DFT results

With DFT-r2SCAN, we obtain for CoIr2Pd2 (I4/mmm) (remark: doubtful: two programs disagree under PBEsol) a density of states within about 0.2 eV of the Fermi energy of 1.259 states/eV per atom. Calculations on Pb4GeTe5 (I4) with GLLB-SC yield an electron effective mass m* of 0.26 m_0. With DFT-PBEsol, we obtain for orthorhombic HgMn<sub>5</sub> (Cmmm, No. 65) a calculated energy band gap of 0.00 eV. Calculations on NiIrSn8 (C222) with DFT (LDA) (remark: doubtful: it includes the strain energy of another functional's geometry) yield a formation enthalpy of -0.12 eV per atom. With DFT-HSE06, we obtain for rhombohedral NiCo<sub>3</sub>Pt (R3m, No. 160) (+1.5% uniaxial strain along [010], other dimensions held) (remark: doubtful: the cell isn't fully relaxed) a calculated energy band gap of 0.00 eV. With PET-MAD-S 1.6 (machine-learned potential), we obtain for Ga4SnSe8 (R3m) a c<sub>11</sub> of 79.20 GPa, a c<sub>12</sub> of 48.45 GPa, a c<sub>13</sub> of 26.90 GPa, a c<sub>33</sub> of 102.1 GPa and a c<sub>44</sub> of 2.01 GPa. Calculations on tetragonal AgLi<sub>3</sub>Sr<sub>4</sub>Te<sub>4</sub>F<sub>4</sub> (I-42m, No. 121) (-1% uniaxial strain along [110]) with DFT-PBEsol yield a volume of 21.4 A^3/atom. Calculations on rhombohedral Zn<sub>2</sub>Cd<sub>5</sub>Te<sub>7</sub> (R3m, No. 160) with Stillinger-Weber (force field) (remark: without LO-TO splitting) yield an ω<sub>max</sub>(Γ) of 262 1/cm. Calculations on cubic SrGeS<sub>3</sub> (Pm-3m, No. 221) with DFT-PBEsol yield a volume of 21.4 A^3/atom. With DFT-HSE06, we obtain for tetragonal Zn<sub>4</sub>AuBa<sub>5</sub> (P4/mmm, No. 123) (+1.5% uniaxial strain along [100]) a density of states within about 0.2 eV of the Fermi energy of 0.812 states/eV per atom and a stress along the uniaxial loading direction (positive for tension) of 0.486 GPa. With vdW-DF2, we obtain for trigonal ZrHf<sub>2</sub>Se<sub>4</sub>Te<sub>2</sub> (P-3m1, No. 164) (remark: doubtful: so small a gap may close between the k-points) a calculated energy band gap of 0.05 eV. Calculations on trigonal GaCoSrO<sub>6</sub> (P312, No. 149) (on the lattice of SrIrGaO6) with DFT-r2SCAN yield a calculated energy band gap of 0.00 eV. Calculations on rhombohedral NbTa<sub>2</sub>B<sub>6</sub> (R-3m, No. 166) with rev-vdW-DF2 yield a volume of 9.2 A^3/atom. With rev-vdW-DF2, we obtain for GeBiSbTe4 (Cm) (-3.6% biaxial strain in the (100) plane, other dimensions held) an E<sub>strained</sub> − E<sub>unstrained</sub> of 25.07 meV/atom and an avg. in-plane stress (+ = tension) of -3.447 GPa. Calculations on tetragonal Al<sub>2</sub>CuNi (P4/mmm, No. 123) (+2% biaxial strain in the (001) plane) with DFT (LDA) yield a calculated energy band gap of 0.00 eV. Calculations on orthorhombic InPd<sub>2</sub>Pt<sub>3</sub> (Fddd, No. 70) (-1% biaxial strain in the (001) plane) with DFT-r2SCAN yield a volume of 15.7 A^3/atom.